Q: What does r²SCAN give for SrIrGa₃ (Cmcm)?
A: The interband ε2 (3 eV) is 11 and the interband ε2 (5 eV) is 7.0.

Task: estimate the r²SCAN result for LaY₃Mg₂ (P4/mmm).
Answer: interband ε2 (3 eV) 9.0 and interband ε2 (5 eV) 3.6

Task: estimate the r²SCAN result for Sc3GeN (P4/mbm).
Answer: interband ε2 (0.5 eV) 22, interband ε2 (0.75 eV) 19, interband ε2 (1 eV) 22, interband ε2 (1.25 eV) 14, interband ε2 (1.5 eV) 13 and interband ε2 (2 eV) 9.2

Q: What does r²SCAN give for MgNiRh₂B (P4/mmm)?
A: The interband ε2 (3 eV) is 11 and the interband ε2 (5 eV) is 5.4.

Q: What does r²SCAN give for ordered Hf₀.₂₅Zr₀.₇₅P (Pm3̄m)?
A: The interband ε2 (3 eV) is 11 and the interband ε2 (5 eV) is 9.5.

Task: estimate the r²SCAN result for SrAg₉Zn₂ (I4₁/amd).
Answer: interband ε2 (0.5 eV) 195, interband ε2 (0.75 eV) 80, interband ε2 (1 eV) 37, interband ε2 (1.25 eV) 20, interband ε2 (1.5 eV) 12 and interband ε2 (2 eV) 4.8

Task: estimate the r²SCAN result for CuAu5Zn8 (I-4).
Answer: interband ε2 (0.5 eV) 184, interband ε2 (0.75 eV) 97, interband ε2 (1 eV) 62, interband ε2 (1.25 eV) 42, interband ε2 (1.5 eV) 31 and interband ε2 (2 eV) 19

Q: What does r²SCAN give for LiGaGe (P6₃mc)?
A: The interband ε2 (3 eV) is 32 and the interband ε2 (5 eV) is 8.6.

Task: estimate the r²SCAN result for BaIn₃Ga (I4mm).
Answer: interband ε2 (3 eV) 14 and interband ε2 (5 eV) 4.1

Q: What does r²SCAN give for Zr6ZnGa (Pm-3)?
A: The interband ε2 (0.5 eV) is 118, the interband ε2 (0.75 eV) is 93, the interband ε2 (1 eV) is 55, the interband ε2 (1.25 eV) is 52, the interband ε2 (1.5 eV) is 34 and the interband ε2 (2 eV) is 25.

Q: What does r²SCAN give for D024 ThPd₃?
A: The interband ε2 (3 eV) is 22 and the interband ε2 (5 eV) is 14.

Task: estimate the r²SCAN result for Y₃IrPdAl₂Sn₂ (Amm2).
Answer: interband ε2 (0.5 eV) 32, interband ε2 (0.75 eV) 28, interband ε2 (1 eV) 30, interband ε2 (1.25 eV) 22, interband ε2 (1.5 eV) 17 and interband ε2 (2 eV) 16